Computed values

With HSE06, we obtain for SrSeF6 (Fm-3m, #225) a calculated band gap of 5.94 eV.
Calculations on CsIn2NpI6 (R3) with r2SCAN+U yield a nearest neighbours (Np–I) of 3.12 Å, a nearest neighbours (In–I) of 3.39 Å and a nearest neighbours (Cs–I) of 3.81 Å.
With r2SCAN, we obtain for La2RuAu (P2/m) a unscreened plasma energy of free electrons of 4.17 eV, a least unscreened plasma energy over polarisations of 3.53 eV, a lowest plasmon of 11.14 eV, a plasmonic quality −ε1/ε2 at 633 nm of 0.04, a sunlight absorbed by an opaque piece of 42 % and a daylight through a 10 nm film of 19 %.
Calculations on NaGeI3 (P21/m, #11) with r2SCAN+rVV10 yield an electrons per atom (filled shells, Ge 4s) of 2.0, a band centre from the valence band top (filled shells, Ge 4s) of -6.34 eV, an electrons per atom (filled shells, Ge 4p) of 1.9, an electrons per atom (filled shells, I 5p) of 5.3 and a band centre from the valence band top (filled shells, I 5p) of -1.66 eV.
Calculations on Sn13Pt4Ca7 (P4/m, #83) with r2SCAN yield a states at the Fermi level of 0.43 per eV per atom.
With r2SCAN + SOC, we obtain for BaGe2Br6 (C2/m, #12) a r2SCAN gap with the coupling of 2.23 eV.
Calculations on Li2SiO3 (Cmc21, #36) with r2SCAN yield an electrons per atom (filled shells, Si 3p) of 0.9, a band centre from the valence band top (filled shells, Si 3p) of -4.07 eV, an electrons per atom (filled shells, O 2p) of 5.2 and a band centre from the valence band top (filled shells, O 2p) of -2.27 eV.
With r2SCAN+rVV10 shifted to the HSE06 gap, we obtain for C7H3NO6U (P21/c, #14) an onset of direct absorption at 1 per μm of 4.30 eV, a calculated onset above band gap of 0.11 eV, an onset of direct absorption at 10 per μm of 4.61 eV, a direct absorption at 589 nm of 0.00 per μm and an efficiency of an ideal solar cell 0.5 μm thick by direct absorption of 0.0 %.